2H-tungsten ditelluride, 2D form, 4 layers by HSE06@PBE -> valence band maximum below the vacuum level 4.73 eV
tetragonal Al4CuRu (100) (space group No. 97), 11.9 Å film by GGA-PBE (remark: doubtful: it includes the strain energy of another functional's geometry) -> surface energy 1.65 J m-2
rhombohedral Tl3AsS3 (space group No. 160), Si_As, 1 in 4 by optB86b-vdW (remark: doubtful: it includes the strain energy of another functional's geometry) -> ΔE_sub -0.18 eV
trigonal Ga2InPAs2 (11-20) (space group No. 156), 8.1 Å film by GGA-PBEsol -> CBM depth below vacuum 4.02 eV